bond scission step SiI3* → SiI2* + I* on the Co/Si-terminated (100) facet of CoSi at an initial coverage of 7.7 O* per nm², slab cell with a surface area of 1.17 nm²
functional: optB88-vdW//rev-vdW-DF2
remark: the same calculation in rev-vdW-DF2 missed its lab check on clean surfaces' barriers; the surface itself rearranges; the layer rearranges into a lower form than its reference; the layer rearranges into a higher form than its reference, and a lower one may exist; the layer has a lower arrangement that the search missed; the saddle has no imaginary mode on a rigid slab
Ea of the reverse step, with the products adsorbed apart as the reference: 1.05 eV